Computed values

According to transition-state theory on HSE06-D3(BJ)//r²SCAN+rVV10, the reaction Ru(dmbd)(CO)2* + H2 → RuH(CO)2(dmbd·H)* on HfO2 (amorphous, 6.7 OH/nm²) with the adsorbate from Ru(dmbd)(CO)3 → Ru(dmbd)(CO)2* + CO (1.19 nm² surface unit cell, gas-phase pressure of 10 Pa) (remark: not checked against measurements; one patch of a glass that a learned potential made; the precursor's own reaction is doubtful) has a common logarithm of the forward reaction rate coefficient (per second, from the adsorbed state) at 250 °C of -4.1. According to r²SCAN+rVV10, the reaction O-H* + Cu(dmap)2 → O-Cu(dmap)* + Hdmap (Cu(dmap)2 = bis(1-dimethylamino-2-propoxo)copper) on a-SiO2 (4.1 OH/nm²) (lateral cell area: 1.45 nm²) (remark: not checked against measurements; one patch of a glass that a learned potential made; the slab has a lower form) has a reaction energy from the separated reactants to the adsorbed products of -1.78 eV, a net reaction energy with reactants and products at infinite separation of -0.61 eV and a ΔE_des (gaseous product) of 1.17 eV. At the transition-state theory on r²SCAN+rVV10 level, the reaction RuO4 → RuO3* + O* at a full inhibitor layer of butyltrihydroxysilane (bound by Si(nBu)(OH)3 → SiC4H11O3* + ½ H2; 5.1 per nm²) on bare Ru(0001) (1.57 nm² cell, gas at 10 Pa) (remark: not checked against measurements; from a constrained structure, not a true saddle; with estimated vibrations) shows a log10 of the reaction probability at 250 °C of 0.0. According to transition-state theory on rev-vdW-DF2//r²SCAN+rVV10, the reaction [C2H2N3]* + Mo(CO)6 → [C2H2N3]Mo(CO)5* + CO at a full inhibitor layer of 1,2,4-triazole (bound by triazole → C2H2N3* + ½ H2; 5.6 per nm²) on TiN(100) (clean surface) (1.78 nm² surface unit cell, gas-phase pressure of 10 Pa) (remark: not checked against measurements; from a constrained structure, not a true saddle; with estimated vibrations) has a log10(net TOF / s⁻¹) at 150 °C, without competing reactions of -9.7, a log10(net TOF / s⁻¹) at 250 °C, without competing reactions of -8.2 and a log10(net TOF / s⁻¹) at 350 °C, without competing reactions of -7.2. According to transition-state theory on optB88-vdW//r²SCAN+rVV10, the reaction [C6H6N]* + Hf(NMe2)4 → NMe2* + [C6H6N]Hf(NMe2)3* (Hf(NMe2)4 = tetrakis(dimethylamido)hafnium) at a full inhibitor layer of aniline (bound by aniline → C6H6N* + ½ H2; 3.9 per nm²), less one molecule per cell, on bare cubic TaN(100), distorted (1.54 nm² surface unit cell, gas-phase pressure of 10 Pa) (remark: not checked against measurements; an upper limit; from a constrained structure, not a true saddle; its electronic state is in doubt; the final products' energy is unknown; the ideal slab's distortion is peculiar to this cell; the true top may be higher; with estimated vibrations) has a log10(net TOF / s⁻¹) at 150 °C, without competing reactions of -29.2, a log10(net TOF / s⁻¹) at 250 °C, without competing reactions of -25.3 and a log10(net TOF / s⁻¹) at 350 °C, without competing reactions of -22.6. At the optB88-vdW//r²SCAN+rVV10 level, the reaction O-H* + Hf(MeCp)2Me(OMe) → O-Hf(MeCp)2(OMe)* + CH4 (Hf(MeCp)2Me(OMe) = methoxo(methyl)bis(methylcyclopentadienyl)hafnium) on a-InGaZnO4 (6.9 OH/nm²) (lateral cell area: 1.16 nm²) (remark: not checked against measurements; one patch of a glass that a learned potential made; the slab has a lower form) shows a reaction energy from the separated reactants to the adsorbed products of -2.74 eV, a net reaction energy with reactants and products at infinite separation of -2.62 eV and a ΔE_des (gaseous product) of 0.12 eV. At the transition-state theory on rev-vdW-DF2//r²SCAN+rVV10 level, the reaction Mo(NtBu)2(NMe2)* + H2 → MoH(NtBu)(NHtBu)(NMe2)* on amorphous MoO3 with 4.1 OH per nm² (a model of molybdenum's native oxide), carrying the product of O-H* + Mo(NtBu)2(NMe2)2 → O-Mo(NtBu)2(NMe2)* + HNMe2 (1.46 nm² surface unit cell, gas-phase pressure of 10 Pa) (remark: not checked against measurements; from a constrained structure, not a true saddle; one patch of a glass that a learned potential made; the product can fall back, so it assumes a further step that takes 1 s; with estimated vibrations) shows a log10(net TOF / s⁻¹) at 150 °C, without competing reactions of -10.4, a log10(net TOF / s⁻¹) at 250 °C, without competing reactions of -8.2, a log10(net TOF / s⁻¹) at 350 °C, without competing reactions of -8.4 and a log10(net TOF / s⁻¹) at 450 °C, without competing reactions of -8.6. At the optB88-vdW//r²SCAN+rVV10 level, the reaction N-H* + Rh(acac)3 → N-Rh(acac)2* + Hacac (Rh(acac)3 = tris(acetylacetonato)rhodium) on amorphous Si3N4 with 4.3×10¹⁴ cm⁻² NH2 and 4.3×10¹⁴ cm⁻² NH (lateral cell area: 2.33 nm²) (remark: not checked against measurements; its edge-sharing tetrahedra may be unusually reactive; one patch of a glass that a learned potential made; the slab has a lower form) shows a reaction energy from the separated reactants to the adsorbed products of -0.40 eV, a net reaction energy with reactants and products at infinite separation of 0.91 eV and a ΔE_des (gaseous product) of 1.31 eV. At the transition-state theory on r²SCAN+rVV10 level, the reaction C3H7O* → C3H7* + O* at a full inhibitor layer of isopropanol (bound by iPrOH → C3H7O* + ½ H2; 4.0 per nm²) on bare W(110) (1.48 nm² cell) (remark: this method missed its lab check on layers' densities and losses; a higher saddle may lie on the way; an unconfirmed saddle; an upper limit; its electronic state is in doubt; the products may lie far above their lowest places; with estimated vibrations) shows a log10(k_rev/s⁻¹) at 250 °C of -0.6. At the HSE06-D3(BJ)//r²SCAN+rVV10 level, the reaction Ru(C5H5)(CO)2* + H2 → RuH(CO)2* + CpH on amorphous WO3 with 4.1 OH per nm² (a model of tungsten's native oxide), carrying the product of O-H* + RuCpEt(CO)2 → O-Ru(C5H5)(CO)2* + C2H6 (lateral cell area: 1.46 nm²) (remark: not checked against measurements; one patch of a glass that a learned potential made; other bonds change too; the precursor's own reaction is doubtful) shows a reaction energy from the separated reactants to the adsorbed products of 0.95 eV and a ΔE_des (gaseous product) of 0.04 eV. According to r²SCAN+rVV10, the reaction HfCp(NMe2)3 → Hf(C5H5)(NMe2)2* + NMe2* (HfCp(NMe2)3 = (cyclopentadienyl)tris(dimethylamido)hafnium) at a full inhibitor layer of isopropanol (bound by iPrOH → C3H7O* + ½ H2; 3.4 per nm²) on bare Cu(111) (1.48 nm² cell) (remark: the inhibitors move aside, over an unknown barrier) has a partial charge of the reacting Cu atom at the transition state from Bader analysis of 0.01 e, a partial charge of the reacting Hf atom at the transition state from Bader analysis of 2.24 e and a partial charge of the reacting N atom at the transition state from Bader analysis of -1.12 e. At the transition-state theory on rev-vdW-DF2//r²SCAN+rVV10 level, the reaction [C6H12BO2]* + MoO2Cl2 → Cl* + [C6H12BO2]MoO2Cl* at a full inhibitor layer of pinacolborane (bound by HBpin → BC6H12O2* + ½ H2; 2.6 per nm²) on bare Mo(110) (1.54 nm² cell, gas at 10 Pa) (remark: not checked against measurements; from a constrained structure, not a true saddle; its electronic state is in doubt; the adsorbed precursor is ionized, so this holds only at about one per cell; the top may be a constrained point on the way into the layer; with estimated vibrations) shows an Arrhenius activation energy for reaction from the adsorbed state (400 °C) of 1.44 eV and a common logarithm of the forward reaction rate coefficient (per second, from the adsorbed state) at 400 °C of 1.4. According to transition-state theory on optB88-vdW//r²SCAN+rVV10, the reaction [C4H9S]* + HfCl4 → Cl* + [C4H9S]HfCl3 at a full inhibitor layer of butanethiol (bound by BuSH + NH2* → C4H9S* + NH3; 3.4 per nm²), less one molecule per cell, on Si(100)-(2×1) with one Si–NH2 and one Si–H per dimer and all Si–NH2 sites along the same edge of the row (1.18 nm² surface unit cell, gas-phase pressure of 10 Pa) (remark: not checked against measurements; an unconfirmed saddle; the separated products may be too high; with estimated vibrations) has a log10(net TOF / s⁻¹) at 150 °C, without competing reactions of -6.6, a log10(net TOF / s⁻¹) at 250 °C, without competing reactions of -1.6 and a log10(net TOF / s⁻¹) at 350 °C, without competing reactions of -0.1. According to transition-state theory on optB88-vdW//r²SCAN+rVV10 (no better than guessing on published processes), the initial uptake of tetrakis(ethylmethylamido)hafnium with no inhibitor on clean copper (100) versus OH-terminated amorphous SiO2 (4.1 OH/nm²) (p_precursor = 10 Pa) (remark: r2SCAN+rVV10 missed its lab check on sticking probabilities; first steps on ideal surfaces, not a film's selectivity; one patch of a glass that a learned potential made; the limits are for a further step that takes 1 s or no time; the slab has a lower form; this approach missed its lab check on selectivity; uptake on Cu(100) may be too high; uptake on SiO2 may be too high) has a lower limit of the common logarithm of the Cu(100)-to-SiO2 uptake-rate ratio at 250 °C of -1.1 and a lower limit of the common logarithm of the Cu(100)-to-SiO2 uptake-rate ratio at 350 °C of -2.4. At the r²SCAN+rVV10 level, the reaction O-H* + MoO2Cl2 → O-MoO2Cl* + HCl at a full inhibitor layer of trimethoxy(phenyl)silane (bound by SiPh(OMe)3 + H* → SiC8H11O2* + CH4O; 1.8 per nm²), less one molecule per cell, on a-Al2O3 (7.2 OH/nm²) (lateral cell area: 1.11 nm²) (remark: not checked against measurements; one patch of a glass that a learned potential made; the slab has a lower form) shows a reaction energy from the separated reactants to the adsorbed products of -1.08 eV and a net reaction energy with reactants and products at infinite separation of -0.77 eV. At the transition-state theory on rev-vdW-DF2//r²SCAN+rVV10 level, the reaction Mo(C6H6)(C6H6·H)* + H2 → MoH(C6H6)(C6H6·H)* + H* (with that H on an atom that held the fragment) on amorphous Ta2O5 with 4.7 OH per nm², carrying the product of O-H* + Mo(C6H6)2 → O-Mo(C6H6)(C6H6·H)* (1.27 nm² cell, gas at 10 Pa) (remark: not checked against measurements; a lower path may exist; one patch of a glass that a learned potential made; the slab has a lower form; with estimated vibrations) shows a common logarithm of the forward reaction rate coefficient (per second, from the adsorbed state) at 250 °C of -1.3. According to rev-vdW-DF2//r²SCAN+rVV10, the reaction O-[C3H9Si]* + Ru(EtCp)2 → O-Ru(EtCp)* + [C3H9Si]EtCp (Ru(EtCp)2 = bis(ethylcyclopentadienyl)ruthenium) at a full inhibitor layer of (dimethylamino)trimethylsilane (bound by SiMe3(NMe2) + H* → SiC3H9* + C2H7N; 3.3 per nm²), less one molecule per cell, on Si0.5Ge0.5(100), with OH on each dimer's Si and H on its Ge, on alternate sides of the row (1.22 nm² cell) (remark: not checked against measurements; from a constrained structure, not a true saddle; one random arrangement of the alloy) has an apparent activation energy relative to the separated reactants of 4.37 eV and an activation energy from the adsorbed state of 5.21 eV.